Computed values

| formula | case | functional | remark | work function [eV] |
|---|---|---|---|---|
| C | free-standing 2D crystal, bilayer, parallel stacking, C over C | rev-vdW-DF2 | doubtful | 4.42 |
| GeBiSbS<sub>4</sub> | free-standing 2D crystal, parallel bilayer, S-on-Ge stacking | LDA | doubtful | 6.30 |
| HfSeTe | free-standing 2D crystal, two monolayers stacked with a 180° twist, tellurium above tellurium | PBE+D3(BJ) | - | 4.80 |
| GeBi<sub>2</sub>SeTe<sub>3</sub> | free-standing 2D crystal, parallel bilayer, Se-on-Bi stacking | r2SCAN+rVV10 | doubtful | 4.10 |
| NbS<sub>2</sub> | free-standing 2D crystal, two monolayers stacked with a 180° twist, sulfur above sulfur | PBE+D3(BJ) | - | 6.10 |
| TaS2 | sheet, two layers, turned 180°, S over Ta | LDA | - | 6.10 |
| Cd<sub>2</sub>PCl | free-standing 2D crystal, bilayer, parallel stacking, Cd above a hollow site | PBE+D3 | doubtful | 4.57 |
| PtSeTe | free-standing 2D crystal, two monolayers stacked with a 180° twist, tellurium above tellurium | PBE+D3(BJ) | doubtful | 4.94 |
| In2GaSe4 | sheet, two layers, turned 180°, Se over Se | r2SCAN+D3(BJ) | doubtful | 4.12 |
| NbSe2 | sheet, two layers, turned 180°, Se over a hollow | PBE+D3(BJ) | - | 5.56 |
| ZrTe<sub>2</sub> | free-standing 2D crystal, bilayer, parallel stacking, Te above subsurface Te | LDA | - | 5.17 |
| GaSb | free-standing 2D crystal, bilayer, one layer rotated by 180°, Sb directly above Ga | LDA | - | 4.48 |